Relaxed structures from a DFT study of interstitial O at the threading screw (c-type) dislocation in GaN (P63mc)

They can include metastable forms and reference structures, such as a clean host or a free molecule. Learned potentials proposed many of the starting structures, and made any amorphous part.

The defect in the dipole's cell (Ga336N336O, charge -2), relaxed in r2SCAN:
673
Lattice="17.5781 -19.2567 2.5678 20.6375 19.2567 -2.5087 0 0 10.3674" pbc="T T T"
N 15.381 13.293 -1.407
N 16.965 10.528 -1.342
N 23.309 10.568 -1.295
N 24.894 13.339 -1.289
N 20.14 10.546 -1.241
N 18.553 13.302 -1.198
N 21.724 13.323 -1.163
N 20.121 16.082 -0.963
N 23.295 16.096 -0.996
Ga 13.747 8.698 -0.918
Ga 26.498 8.76 -0.869
Ga 15.345 11.453 -0.808
Ga 15.34 5.948 -0.653
Ga 16.938 8.701 -0.681
Ga 23.319 8.734 -0.652
Ga 24.917 11.489 -0.724
Ga 24.898 6 -0.646
Ga 20.131 8.715 -0.59
Ga 18.536 11.456 -0.622
Ga 21.727 11.473 -0.594
Ga 16.936 14.208 -0.587
Ga 18.535 5.962 -0.498
Ga 21.722 5.979 -0.492
Ga 20.125 14.217 -0.468
Ga 23.318 14.228 -0.511
N 4.258 3.242 -0.257
Ga 16.948 3.211 -0.317
Ga 20.133 3.224 -0.26
Ga 23.296 3.245 -0.312
Ga 18.512 16.969 -0.263
Ga 21.699 16.97 -0.236
Ga 12.199 0.46 0.024
Ga 15.386 0.466 -0.001
Ga 18.569 0.469 0.017
Ga 21.741 0.482 0.032
Ga 24.886 0.514 0.015
Ga 31.238 2.081 0.032
N 32.852 3.189 -0.03
N 7.499 3.23 0.058
N 9.265 0.388 0.235
Ga 2.636 2.289 0.223
Ga 17.011 -2.286 0.331
Ga 34.467 2.251 0.3
Ga 23.389 -2.262 0.391
Ga 5.829 2.286 0.351
N 28.245 -3.171 0.468
Ga 13.828 -2.285 0.487
N 9.051 5.947 0.502
N 31.191 5.956 0.46
Ga 26.57 -2.224 0.612
N 10.617 8.698 0.694
N 29.647 8.734 0.744
Ga 24.985 -5.011 0.783
N 8.951 -3.143 0.78
N 10.739 3.212 0.81
Ga 32.845 4.989 0.767
N 7.431 -5.917 0.924
Ga 12.246 -5.025 0.911
Ga 10.637 -2.245 0.942
Ga 9.05 2.384 0.873
N 29.608 3.15 0.859
Ga 7.391 5.031 0.871
N 12.219 5.94 0.974
N 28.053 5.967 0.971
N 13.789 8.689 1.037
Ga 10.651 -7.772 1.144
Ga 26.568 -7.78 1.077
N 31.377 -3.169 1.117
Ga 8.982 7.777 1.149
N 26.475 8.74 1.085
N 15.39 11.426 1.145
Ga 28.155 -4.993 1.176
N 24.895 11.501 1.23
N 5.816 -3.161 1.316
N 15.368 5.915 1.304
N 24.89 5.962 1.309
N 16.961 8.678 1.272
N 23.306 8.724 1.301
N 18.557 11.446 1.33
Ga 29.739 -7.788 1.438
Ga 9.065 -4.984 1.367
N 13.798 3.134 1.443
N 26.479 3.178 1.403
Ga 10.579 5.022 1.392
Ga 29.715 4.997 1.389
N 20.136 8.698 1.363
N 21.724 11.478 1.359
N 16.99 14.19 1.361
N 23.311 14.253 1.443
Ga 7.476 -7.765 1.505
N 34.53 -3.179 1.497
Ga 29.743 -2.191 1.504
N 18.547 5.928 1.457
N 21.722 5.946 1.462
Ga 12.16 7.784 1.536
N 20.143 14.231 1.484
N 16.969 3.162 1.64
N 23.322 3.185 1.645
Ga 28.109 7.805 1.569
Ga 13.754 10.532 1.64
Ga 31.33 -5.027 1.664
N 7.165 -0.371 1.665
N 28.223 0.371 1.718
N 20.147 3.177 1.696
Ga 26.519 10.571 1.727
N 18.559 16.992 1.687
N 21.721 17.001 1.717
Ga 5.875 -5.027 1.787
N 1.026 -0.408 1.839
N 4.167 -0.389 1.801
N 32.873 -0.351 1.783
Ga 15.343 7.779 1.841
Ga 15.37 13.25 1.824
Ga 7.397 -2.252 1.891
N 36.062 -0.405 1.889
Ga 28.153 2.31 1.918
Ga 13.748 5.025 1.872
Ga 26.524 5.058 1.86
Ga 24.926 7.814 1.869
Ga 16.95 10.521 1.888
Ga 23.332 10.561 1.935
Ga 24.928 13.322 1.939
N 29.532 -0.255 2.018
N 12.253 0.288 1.98
N 15.415 0.393 1.956
N 18.589 0.417 1.973
N 21.775 0.426 1.989
N 24.977 0.418 1.98
Ga 18.542 7.787 2.004
Ga 21.737 7.802 2.015
Ga 20.142 10.539 1.99
Ga 18.552 13.272 2.029
Ga 32.904 -2.266 2.116
Ga 12.228 2.217 2.058
Ga 16.947 5.039 2.106
Ga 23.335 5.06 2.111
Ga 21.734 13.303 2.066
N 18.628 -16.02 2.237
Ga 4.247 -2.277 2.185
N 2.626 2.353 2.178
Ga 20.143 5.049 2.178
Ga 23.321 16.06 2.231
N 15.433 -16.023 2.284
N 17.018 -2.337 2.285
N 20.21 -2.325 2.271
Ga 8.807 0.342 2.31
Ga 15.379 2.286 2.325
Ga 24.945 2.319 2.322
N 5.809 2.38 2.3
N 34.45 2.359 2.271
Ga 20.127 16.046 2.266
N 13.839 -2.361 2.439
N 23.413 -2.321 2.351
Ga 18.563 2.298 2.41
Ga 21.752 2.309 2.418
N 17.002 -13.286 2.487
N 20.215 -13.282 2.502
N 18.615 -5.07 2.489
N 21.813 -5.061 2.537
Ga 31.33 0.66 2.535
N 13.782 -13.296 2.609
N 18.608 -10.546 2.6
N 17.01 -7.812 2.629
N 20.213 -7.805 2.616
N 15.42 -5.08 2.587
N 26.645 -2.34 2.593
Ga 2.595 0.463 2.58
Ga 5.715 0.474 2.583
Ga 37.642 0.457 2.645
N 23.426 -13.289 2.688
N 15.399 -10.553 2.673
N 21.816 -10.544 2.681
N 25.01 -5.05 2.739
Ga 17.008 -0.454 2.708
Ga 20.189 -0.445 2.715
Ga 23.382 -0.429 2.747
Ga 34.452 0.466 2.654
N 32.829 5.198 2.706
Ga 17.022 -16.975 2.785
N 13.81 -7.816 2.794
N 23.413 -7.8 2.755
Ga 13.847 -0.461 2.758
Ga 26.597 -0.423 2.766
N 8.966 2.269 2.83
N 7.421 5.058 2.825
N 25.015 -10.553 2.915
N 12.189 -10.541 2.903
N 12.234 -5.09 2.864
N 10.683 -2.421 2.901
Ga 18.601 -14.222 3.046
N 26.599 -7.804 3.033
Ga 18.62 -3.202 2.985
Ga 21.809 -3.188 3.022
Ga 4.201 3.212 2.969
Ga 15.404 -14.237 3.099
Ga 21.79 -14.22 3.141
N 10.608 -7.77 3.101
N 28.197 -5.075 3.134
Ga 15.447 -3.212 3.072
Ga 10.717 -0.536 3.11
N 31.162 2.504 3.112
Ga 32.909 3.318 3.09
N 9.029 7.762 3.107
Ga 17.009 -11.477 3.225
Ga 20.198 -11.467 3.234
Ga 17.029 -5.964 3.205
Ga 20.212 -5.951 3.185
Ga 25.01 -3.163 3.192
Ga 15.427 -8.728 3.336
Ga 18.613 -8.715 3.254
Ga 21.797 -8.707 3.321
Ga 23.395 -5.94 3.312
N 9.012 -4.99 3.327
Ga 7.376 3.178 3.27
N 29.59 5.112 3.333
Ga 13.816 -11.489 3.366
Ga 23.382 -11.468 3.4
N 29.782 -7.81 3.394
Ga 13.854 -5.98 3.385
Ga 12.305 -3.243 3.369
N 29.913 -2.505 3.435
N 10.625 4.967 3.354
Ga 24.974 -8.712 3.536
N 7.431 -7.751 3.462
N 12.201 7.745 3.494
N 28.05 7.832 3.522
Ga 12.235 -8.716 3.568
Ga 26.558 -5.953 3.602
N 31.415 -5.106 3.61
N 13.788 10.515 3.596
Ga 10.642 -11.489 3.676
Ga 10.656 -5.938 3.73
N 5.847 -4.978 3.745
Ga 28.193 -3.239 3.696
Ga 8.976 5.923 3.726
Ga 31.28 5.97 3.703
N 26.482 10.58 3.681
N 7.434 -2.171 3.849
N 13.793 4.981 3.83
N 26.452 5.053 3.813
N 15.374 7.755 3.797
N 24.889 7.809 3.823
N 16.969 10.519 3.842
N 15.385 13.273 3.776
Ga 9.062 -8.699 3.907
Ga 28.148 -8.716 3.865
N 27.945 2.273 3.868
Ga 10.569 8.696 3.921
N 20.148 10.536 3.942
N 23.314 10.562 3.888
N 24.898 13.334 3.894
Ga 29.749 -5.972 4.018
Ga 9.081 -3.167 3.984
N 33.017 -2.325 4.046
N 12.241 2.175 4.002
Ga 10.563 3.134 4.002
Ga 29.561 3.313 4.003
N 18.553 7.771 3.957
N 21.725 7.789 3.967
Ga 29.699 8.731 3.973
N 18.57 13.277 3.981
N 21.73 13.316 4.02
N 4.26 -2.232 4.14
Ga 29.749 -0.704 4.055
N 16.964 5.007 4.06
N 20.137 5.024 4.131
N 23.301 5.04 4.063
Ga 7.478 -5.93 4.151
Ga 12.151 5.928 4.201
Ga 28.086 6.014 4.201
N 20.132 16.07 4.22
N 23.3 16.092 4.187
N 15.382 2.245 4.279
N 24.869 2.286 4.274
Ga 13.747 8.693 4.266
Ga 26.512 8.744 4.314
Ga 31.397 -3.305 4.356
N 31.375 0.221 4.444
N 18.558 2.263 4.364
N 21.726 2.275 4.371
Ga 15.346 11.44 4.376
Ga 5.896 -3.175 4.541
N 2.654 0.502 4.532
N 5.855 0.535 4.515
Ga 15.342 5.945 4.531
Ga 24.92 5.99 4.538
Ga 16.94 8.695 4.503
Ga 23.327 8.728 4.531
Ga 24.922 11.483 4.459
N 34.499 0.497 4.602
N 37.687 0.493 4.597
Ga 26.502 3.26 4.632
Ga 20.137 8.708 4.594
Ga 18.544 11.439 4.562
Ga 21.732 11.467 4.589
Ga 16.955 14.166 4.593
N 17.013 -16.913 4.74
Ga 34.543 -3.258 4.713
N 13.78 -0.508 4.714
N 16.981 -0.49 4.663
N 20.163 -0.481 4.669
N 23.322 -0.477 4.699
N 26.418 -0.476 4.726
Ga 13.742 3.197 4.666
Ga 18.54 5.959 4.686
Ga 21.733 5.975 4.692
Ga 20.131 14.207 4.713
Ga 23.321 14.224 4.672
N 18.605 -3.224 4.94
Ga 7.507 -0.405 4.903
Ga 28.045 0.521 4.94
N 4.262 3.243 4.926
Ga 16.953 3.21 4.867
Ga 20.144 3.223 4.924
Ga 23.325 3.243 4.872
Ga 18.517 16.951 4.911
Ga 21.703 16.966 4.946
N 18.605 -14.171 5
N 15.398 -3.23 5.028
N 21.811 -3.22 4.979
Ga 4.257 -0.448 5.035
N 33.026 3.408 4.983
N 15.399 -14.169 5.056
N 21.802 -14.165 5.095
N 20.217 -5.961 5.139
Ga 32.936 -0.573 5.075
Ga 1.054 -0.458 5.069
Ga 36.077 -0.457 5.117
N 10.468 -0.405 5.09
N 17.008 -11.436 5.179
N 20.211 -11.436 5.187
N 18.614 -8.7 5.207
N 17.011 -5.962 5.159
N 25.023 -3.215 5.153
Ga 12.2 0.46 5.208
Ga 15.387 0.466 5.183
Ga 18.573 0.469 5.2
Ga 21.748 0.483 5.216
Ga 24.898 0.515 5.199
Ga 31.459 2.122 5.164
N 7.501 3.23 5.241
N 13.81 -11.413 5.32
N 15.41 -8.693 5.29
N 21.818 -8.703 5.276
N 13.8 -5.957 5.342
N 23.423 -5.962 5.269
N 12.171 -3.203 5.332
N 23.411 -11.449 5.354
N 9.266 0.389 5.419
Ga 2.64 2.289 5.406
Ga 15.402 -16.061 5.515
Ga 18.597 -16.05 5.466
N 12.2 -8.689 5.524
N 25.016 -8.719 5.493
Ga 17.012 -2.284 5.514
Ga 20.202 -2.277 5.498
Ga 5.831 2.286 5.534
N 10.596 -11.433 5.635
N 26.62 -5.961 5.561
Ga 23.393 -2.26 5.576
Ga 34.449 2.3 5.576
Ga 17.001 -13.305 5.716
Ga 20.188 -13.297 5.731
N 10.593 -5.928 5.689
Ga 18.616 -5.033 5.718
N 28.254 -3.176 5.656
Ga 13.829 -2.284 5.67
N 9.052 5.948 5.686
N 31.222 5.988 5.66
Ga 18.605 -10.546 5.83
N 28.194 -8.737 5.822
Ga 20.206 -7.787 5.846
Ga 15.43 -5.039 5.817
Ga 21.804 -5.026 5.766
Ga 26.58 -2.228 5.798
Ga 13.823 -13.281 5.852
Ga 23.373 -13.303 5.914
Ga 15.424 -10.541 5.903
Ga 21.791 -10.543 5.91
N 9.017 -8.684 5.864
Ga 17.021 -7.789 5.859
N 29.72 3.165 5.938
N 10.617 8.698 5.878
N 29.649 8.744 5.929
Ga 13.834 -7.791 6.023
Ga 23.392 -7.783 5.983
N 29.786 -5.975 5.975
Ga 24.987 -5.011 5.967
N 8.952 -3.143 5.963
N 10.741 3.212 5.994
Ga 32.889 5.04 5.969
Ga 24.977 -10.554 6.142
Ga 12.236 -10.541 6.128
N 7.431 -5.918 6.107
Ga 12.246 -5.023 6.095
Ga 10.637 -2.244 6.125
Ga 9.051 2.384 6.057
Ga 7.392 5.031 6.055
N 28.067 5.97 6.144
N 12.22 5.94 6.158
N 13.79 8.688 6.222
Ga 10.651 -7.768 6.327
Ga 26.568 -7.782 6.261
N 31.383 -3.214 6.289
Ga 8.983 7.777 6.333
N 26.478 8.74 6.266
N 15.391 11.423 6.329
Ga 28.158 -4.997 6.36
N 24.896 11.501 6.413
N 5.818 -3.162 6.499
Ga 29.73 4.984 6.544
N 15.369 5.914 6.487
N 24.904 5.956 6.492
N 16.962 8.676 6.457
N 20.138 8.695 6.547
N 23.31 8.72 6.485
N 18.56 11.44 6.515
N 21.726 11.475 6.543
N 16.996 14.176 6.547
Ga 29.737 -7.798 6.622
Ga 9.065 -4.983 6.55
N 13.8 3.134 6.627
N 26.549 3.171 6.582
Ga 10.58 5.022 6.576
N 18.55 5.927 6.64
N 21.729 5.943 6.646
N 23.312 14.252 6.627
Ga 7.477 -7.765 6.689
N 34.567 -3.248 6.665
Ga 29.774 -2.2 6.69
O 32.289 1.82 6.743
Ga 12.16 7.784 6.72
Ga 28.112 7.803 6.748
N 20.146 14.225 6.667
Ga 31.327 -5.055 6.843
N 7.167 -0.371 6.848
N 16.972 3.162 6.824
N 23.346 3.182 6.827
Ga 13.754 10.532 6.824
N 28.25 0.385 6.914
N 20.156 3.176 6.88
Ga 26.52 10.57 6.909
N 18.563 16.976 6.868
N 21.723 16.999 6.901
Ga 5.877 -5.028 6.971
N 32.918 -0.561 7.005
N 1.034 -0.412 7.023
N 4.171 -0.39 6.985
Ga 26.545 5.052 7.04
Ga 15.344 7.778 7.025
Ga 15.371 13.248 7.008
Ga 7.398 -2.252 7.074
N 36.085 -0.428 7.069
N 15.416 0.394 7.139
Ga 28.271 2.323 7.107
Ga 13.749 5.025 7.056
Ga 24.931 7.81 7.051
Ga 16.95 10.52 7.072
Ga 23.334 10.559 7.118
Ga 24.928 13.321 7.123
N 29.545 -0.272 7.206
N 12.254 0.289 7.163
N 18.592 0.417 7.156
N 21.78 0.426 7.173
N 24.985 0.418 7.161
Ga 12.229 2.218 7.241
Ga 18.543 7.786 7.187
Ga 21.74 7.8 7.198
Ga 20.144 10.536 7.174
Ga 18.556 13.266 7.216
Ga 21.736 13.3 7.25
Ga 32.944 -2.384 7.308
Ga 16.948 5.038 7.289
Ga 23.344 5.057 7.293
N 18.636 -16.017 7.418
Ga 4.249 -2.278 7.368
N 2.64 2.352 7.362
Ga 20.147 5.048 7.362
Ga 20.133 16.039 7.448
Ga 23.322 16.059 7.415
N 15.447 -16.023 7.461
N 17.02 -2.335 7.469
N 20.212 -2.324 7.454
N 23.416 -2.318 7.535
Ga 8.808 0.343 7.493
Ga 15.381 2.286 7.508
Ga 24.982 2.32 7.496
N 5.814 2.38 7.484
N 34.536 2.354 7.529
N 13.84 -2.36 7.622
Ga 18.568 2.299 7.593
Ga 21.765 2.31 7.599
N 17.013 -13.28 7.669
N 20.219 -13.28 7.686
N 18.618 -5.067 7.672
N 21.815 -5.06 7.721
Ga 31.26 0.701 7.729
N 13.82 -13.236 7.808
N 18.613 -10.543 7.783
N 17.016 -7.804 7.812
N 20.216 -7.803 7.8
N 15.422 -5.077 7.771
N 26.651 -2.334 7.777
Ga 34.43 0.432 7.778
Ga 2.599 0.463 7.762
Ga 5.717 0.474 7.766
Ga 37.644 0.454 7.823
N 23.428 -13.288 7.872
N 15.414 -10.532 7.857
N 21.818 -10.543 7.865
N 23.415 -7.798 7.939
N 25.012 -5.048 7.923
Ga 13.848 -0.46 7.941
Ga 17.01 -0.453 7.892
Ga 20.192 -0.443 7.899
Ga 23.388 -0.425 7.931
Ga 26.604 -0.412 7.947
N 32.794 5.061 7.937
Ga 17.029 -16.97 7.967
N 13.814 -7.809 7.978
N 12.235 -5.087 8.047
N 8.968 2.27 8.014
N 7.423 5.059 8.009
N 25.016 -10.552 8.099
N 12.197 -10.524 8.087
N 10.683 -2.42 8.085
Ga 18.606 -14.221 8.23
N 26.6 -7.803 8.217
Ga 18.622 -3.199 8.168
Ga 21.812 -3.185 8.205
Ga 32.676 3.136 8.222
Ga 4.207 3.213 8.153
Ga 15.413 -14.233 8.277
Ga 21.792 -14.22 8.325
N 10.608 -7.764 8.285
N 28.199 -5.075 8.318
Ga 15.448 -3.21 8.255
Ga 10.718 -0.535 8.293
N 9.03 7.764 8.291
Ga 17.014 -11.472 8.408
Ga 20.201 -11.466 8.417
Ga 18.615 -8.712 8.437
Ga 17.032 -5.959 8.39
Ga 20.213 -5.949 8.368
Ga 25.013 -3.158 8.375
Ga 15.434 -8.715 8.523
Ga 21.799 -8.705 8.505
Ga 23.397 -5.938 8.495
N 9.012 -4.988 8.511
Ga 7.378 3.178 8.454
N 10.625 4.968 8.538
N 29.51 5.151 8.504
Ga 13.833 -11.455 8.559
Ga 23.383 -11.467 8.583
N 29.783 -7.811 8.579
N 7.43 -7.747 8.646
Ga 13.855 -5.975 8.569
Ga 12.305 -3.241 8.552
N 29.921 -2.508 8.626
N 30.82 2.523 8.577
Ga 24.975 -8.711 8.72
N 12.201 7.748 8.678
N 28.031 7.858 8.704
Ga 12.237 -8.705 8.753
Ga 26.56 -5.952 8.785
N 31.415 -5.11 8.795
N 13.789 10.522 8.78
Ga 10.646 -11.468 8.866
Ga 10.656 -5.934 8.914
N 5.846 -4.977 8.929
Ga 28.194 -3.237 8.874
Ga 8.977 5.925 8.91
Ga 31.237 5.932 8.872
N 26.475 10.591 8.864
Ga 28.148 -8.716 9.049
N 7.433 -2.17 9.033
N 13.793 4.983 9.013
N 26.423 5.062 8.999
N 15.373 7.759 8.98
N 24.88 7.817 9.006
Ga 9.061 -8.693 9.092
N 27.836 2.267 9.067
N 18.549 7.775 9.14
Ga 10.571 8.699 9.105
Ga 29.749 -5.973 9.204
Ga 9.081 -3.165 9.168
Ga 29.737 -0.706 9.238
N 12.241 2.175 9.186
Ga 10.562 3.135 9.185
N 16.961 5.009 9.243
N 23.286 5.042 9.247
N 21.718 7.795 9.151
Ga 29.695 8.726 9.155
Ga 7.478 -5.928 9.335
N 33.027 -2.373 9.259
N 4.26 -2.232 9.324
Ga 29.366 3.406 9.305
N 20.13 5.025 9.314
N 24.818 2.276 9.448
Ga 12.151 5.93 9.384
Ga 28.043 6.051 9.388
N 15.379 2.245 9.462
N 18.55 2.263 9.547
Ga 31.392 -3.313 9.551
N 21.706 2.273 9.552
Ga 5.896 -3.175 9.725
N 31.383 0.21 9.678
N 2.652 0.502 9.716
N 5.854 0.535 9.698
N 16.978 -0.491 9.847
N 34.517 0.46 9.752
N 37.686 0.49 9.781
Ga 13.74 3.198 9.849
Ga 26.42 3.266 9.82
N 17.048 -16.918 9.922
Ga 34.557 -3.276 9.911
N 13.778 -0.509 9.898
N 20.158 -0.483 9.853
N 23.313 -0.48 9.884
N 26.403 -0.482 9.907
N 18.602 -3.226 10.124
Ga 7.506 -0.404 10.087
Ga 28.021 0.531 10.111
N 15.408 -14.172 10.235
N 18.609 -14.17 10.186
N 15.396 -3.232 10.212
N 21.807 -3.222 10.162
Ga 32.966 -0.592 10.179
Ga 4.256 -0.448 10.218
N 21.805 -14.165 10.279
N 17.008 -5.967 10.344
N 20.215 -5.962 10.323
N 25.018 -3.216 10.336
Ga 1.055 -0.459 10.25
Ga 36.086 -0.475 10.29
N 10.467 -0.406 10.274
N 17.007 -11.437 10.363
N 20.21 -11.435 10.371
N 18.612 -8.701 10.391
N 13.793 -11.452 10.513
N 23.411 -11.448 10.538
N 15.404 -8.706 10.477
N 21.817 -8.702 10.46
N 13.798 -5.962 10.526
N 23.422 -5.962 10.452
N 12.171 -3.205 10.516
Ga 18.613 -16.051 10.649
Ga 15.443 -16.061 10.698
N 12.197 -8.7 10.71
N 25.016 -8.718 10.677
N 26.62 -5.959 10.745
Ga 20.199 -2.279 10.682
N 10.592 -11.454 10.824
Ga 17 -13.304 10.898
Ga 20.19 -13.296 10.915
N 10.593 -5.93 10.873
Ga 18.613 -5.036 10.902
Ga 21.802 -5.027 10.95
Ga 13.798 -13.345 11.021
Ga 18.603 -10.546 11.013
N 9.017 -8.686 11.049
N 28.196 -8.732 11.007
Ga 17.016 -7.797 11.043
Ga 20.205 -7.787 11.03
Ga 15.428 -5.041 11.001
Ga 23.374 -13.302 11.098
Ga 15.411 -10.562 11.087
Ga 21.791 -10.542 11.093
Ga 13.831 -7.798 11.208
Ga 23.392 -7.783 11.167
N 29.79 -5.959 11.161
Ga 12.23 -10.558 11.314
Ga 24.977 -10.553 11.326
